According to HSE06 on r2SCAN geometries, a Zn atom (bonded to 4 O; 3.32 Å from the defect) at interstitial H (charge -1; as a hydroxyl; nearest metals Zn at 2.6 Å, In at 2.7 Å, In at 2.7 Å, In at 2.7 Å and In at 2.9 Å) in amorphous InGaZnO4 (cooled at 270 K/ps) (remark: such values missed their lab check; a learned potential made the glass; it may ionize in a larger cell; metals trap two of the electrons, and in HSE06 such forms are almost never as stable as charge +1) has a quadrupole coupling C_Q of ⁶⁷Zn of -23.3 MHz.
According to r2SCAN ΔSCF on r2SCAN+rVV10 geometries, a surface Si atom (bonded to 3 N, and to O of the adsorbate; 0.1 Å below the adsorbate-free surface's top heavy atom) beside reacted MeOH (split into CH3O (on Si) and H (on N)) on bare β-Si3N4(0001) (coverage 0.67 per nm²) (remark: its lab check passed, but had no case like this; the surface is metastable, as it has a lower form; other products may be lower) has a core-level Si 2p3/2 binding energy (from the vacuum level of the adsorbate-free surface, calibrated to one measured line) of 107.30 eV, a core-level Si 2p3/2 binding-energy shift (relative to the substrate's own line) of 0.49 eV, an initial-state part of the Si 2p3/2 shift (relative to the substrate's own line) of 0.18 eV and a final-state (screening) part of the Si 2p3/2 shift (relative to the substrate's own line) of 0.31 eV.
According to B3LYP-D4/C-PCM, the fifth transition state in the aqueous cleavage of the Si-N bond of Si(NH2)F2-N(SiH3)2 (a cluster model of silicon nitride) by water (3 further explicit waters, in pure water, associative path; at this point: Si-N breaks) has a Si-N distance (bond to the leaving group) of 2.444 Å and a magnitude of the imaginary frequency of 99 cm-1.
At the ωB97M-V//ωB97X-D3(BJ) level, gaseous WI5 (name: tungsten pentaiodide) (remark: a ground state's spin is unsure; the ion may have a lower form) shows a change in the cation's energy on relaxing from the neutral's geometry of 0.04 eV.
According to ωB97M(2)//PBE0-D3(BJ), the gas-phase reaction Ge(OtBu)2 → Ge(OH)(OtBu) + Me2C=CH2 (remark: not checked against measurements) has an activation enthalpy at 298 K (one step) of 233.5 kJ/mol.
At the LAK on r2SCAN geometries level, a Zn atom (bonded to 4 O at 1.91 to 2.01 Å) in amorphous 2:1:2 indium-gallium-zinc oxide (non-defective cell, melt-quench realization 2) (remark: such values missed their lab check; a learned potential made the glass) shows a quadrupole coupling C_Q of ⁶⁷Zn of 22.2 MHz.
At the rev-vdW-DF2 level, Ta(NH2)Cl4* dissociation to Ta(NH2)Cl3* + Cl* over ε-TaN(10-11) with N termination shows a Ta-Cl distance in the transition state (breaking bond) of 3.08 Å, a magnitude of the transition state's imaginary frequency (rigid slab) of 75 cm-1, a net Bader charge on the adsorbate in the transition state of -0.96 e and a zero-point correction to the forward barrier of -0.01 eV.
At the r2SCAN-D4//ωB97X-D3(BJ) level, electron-impact dissociative attachment of SiCl(OH)2 gas forming Si(OH)2 and Cl⁻ (remark: not checked against measurements) shows a thermochemical threshold energy at 0 K of -0.52 eV.
At the PBEsol level, interstitial O at the metastable form of the coincidence interface of RuAl(110) with O-terminated α-quartz SiO2(0001) (Γ = 1/1.26 atoms/nm², 10:6 interface supercell, twisted by 0°, SiO2 lattice strained 1.1% and -1%) (remark: the same calculation in r2SCAN missed its lab check; an idealized interface, with no sites tried inside the SiO2; the partner has distorted; the clean interface may be only metastable; the interface was relaxed in a higher electronic state; the conductor would break within itself first; the fracture surfaces are metastable; the bare oxygen-rich face may have a lower form) shows a Rice-Wang change in the work of separation per solute atom (negative if embrittling) (solute on the RuAl fracture surface) of -0.96 eV.
According to LDA, Hf0.5Zr0.5O2:(Lu,Nb) in the polar Pca2₁ phase, on 12.5% and 12.5% of cation sites respectively (σ = 0, Hf12Zr12Lu4Nb4O64 SQS (one configuration), homogeneous P reversal through Pbcm, O anions traversing the metal planes) (remark: not checked against measurements) has a switching barrier of 136.2 meV per formula unit, an energy of the reversed state relative to the start, with the dopants left in place of -0.1 meV per formula unit and a spontaneous polarization (half the charge switched along c) of 65.9 μC/cm².
At the DD-r2SCAN level, F on O's site in α-quartz GeO2 in P3121 (in its lowest form at each charge) (remark: not checked against measurements) shows a relaxation volume (charge -1, Fermi level at the valence band top) of 0.4 Å³, a relaxation volume (charge -1, Fermi level at the conduction band bottom) of -7.2 Å³, a slope of the formation energy with tensile biaxial strain in the (001) plane (charge -1, Fermi level at the valence band top) of -27 meV/%, a slope of the formation energy with tensile strain under uniaxial stress along [100] (charge -1, Fermi level at the valence band top, minimum over orientations) of -21 meV/% and a slope of the formation energy with tensile strain under uniaxial stress along [100] (charge -1, Fermi level at the valence band top, maximum over orientations) of -1 meV/%.
At the transition-state theory on HSE06-D3(BJ)//r2SCAN+rVV10 level, the reaction O-H* + Ru(tmm)(CO)3 → O-Ru(CO)3(tmm·H)* (Ru(tmm)(CO)3 = tricarbonyl(trimethylenemethane)ruthenium) at a full inhibitor layer of trimethoxy(propyl)silane (bound by Si(nPr)(OMe)3 + H* → SiC5H13O2* + CH4O; 2.5 per nm²) on a-HfO2 (6.7 OH/nm²) (1.19 nm² surface unit cell, gas-phase pressure of 10 Pa) (remark: not checked against measurements; from a constrained structure, not a true saddle; one patch of a glass that a learned potential made; with estimated vibrations) shows a log10 of the rate constant of the reaction from the adsorbed state in s⁻¹ (250 °C) of -27.1.
At the ωB97M-V//ωB97X-D3(BJ) level, dissociative electron attachment to gas-phase PHBr yielding PBr⁻ + H (remark: not checked against measurements) shows a thermochemical threshold energy at 0 K of 1.78 eV.
At the r2SCAN+rVV10 level, (Zn, Ti)-codoped w-AlN with Zn on 12.5% and Ti on 12.5% of cation sites (unstressed, disorder represented by a single Al36Zn6Ti6N48 quasirandom cell) shows an effective coordination number of Al of 3.9, a mean bond length of Al of 1.890 Å, an effective coordination number of Ti of 3.9, a mean bond length of Ti of 1.922 Å, an effective coordination number of Zn of 3.9 and a mean bond length of Zn of 2.021 Å.
According to r2SCAN+rVV10, ilmenite-type LaYO3 (stress-free, space group R-3) (remark: not checked against measurements; the ilmenite-type cell's phonons weren't tested) has a shortest lattice constant of 5.979 Å, a middle lattice constant of 5.979 Å, a longest lattice constant of 15.400 Å, a volume per formula unit of 79.46 Å³ and a largest displacement from an ideal site of 0.17 Å.
At the HSE06-D3(BJ)//r2SCAN+rVV10 level, the reaction O-SiH2(NHtBu)* + NH3 → O-SiH2(NH2)* + tBuNH2 (co-reactant's ligand exchange; following O-H* + SiH2(NHtBu)2 → O-SiH2(NHtBu)* + tBuNH2; the grafted Si is bonded to one O of the surface) on α-cristobalite SiO2(101) with 4.9 single silanols per nm² (1.63 nm² cell) (remark: not checked against measurements; the by-product is still bonded) shows a reaction energy (from the separated reactants to the adsorbed products, before desorption) of 0.02 eV and a desorption energy of the gaseous product of 0.42 eV.